* Ru3RhAl8 in Immm: DFT-PBEsol (remark: doubtful: it relaxed to a cell whose proportions differ from the given one's by over 8%) DOS near EF (about ±0.4 eV) 0.337 states/eV per atom, ΔH_mix relative to RuAl2 (I4/mmm) and RhAl2 (I4/mmm) 14.96 meV atom⁻¹
* TiZnGa in P-6m2, No. 187: DFT-HSE06 (remark: doubtful: it includes the strain energy of another functional's geometry) formation enthalpy -0.35 eV per atom
* Ba6Pd2Zn (11-20) in P-31m, No. 162, 7.9 Å film: DFT-HSE06 DOS near EF (about ±0.2 eV) 0.686 states/eV per atom
* Mg3SSe2 (100) in Immm, No. 71, 3.8 Å film: DFT-HSE06 calculated energy gap 3.02 eV
* In3Al2P4As (100) in C2, No. 5, 9.1 Å film: DFT-r2SCAN ionisation energy 4.71 eV
* Cs3MnCl5 in I4/mcm, neutral Cl interstitial, 36-atom cell: DFT-r2SCAN total spin magnetic moment of the cell 19 μ_B, highest spin magnetic moment among all atomic sites 4.377 μ_B
* Ag2Cu5 in R-3m, No. 166: DFT-r2SCAN DOS near EF (about ±0.2 eV) 0.276 states/eV per atom
* Zr2TaSnSe8 in Pm: rVV10 (remark: without LO-TO splitting) highest-frequency Γ mode without LO–TO splitting 235 1/cm
* Ta4MoW3N4 in I4mm, No. 107: r2SCAN-L DOS near EF (about ±0.4 eV) 0.238 states/eV per atom
* MgHgZn2Te2Se2 in P1, No. 1: vdW-DF2 (remark: doubtful: it includes the strain energy of another functional's geometry) formation enthalpy -0.56 eV per atom
* RuCoAl in F-43m, No. 216, neutral aluminum-on-ruthenium antisite defect, 24-atom cell: HSE12s DOS near EF (about ±0.4 eV) 0.417 states/eV per atom, spin polarization P close to the Fermi level -23.87 %, total spin magnetic moment of the cell 20.96 μ_B, highest spin magnetic moment among all atomic sites 2.287 μ_B
* SrYAl4 in F-43m, No. 216, neutral aluminum monovacancy, 24-atom cell: HISS DOS near EF (about ±0.4 eV) 0.430 states/eV per atom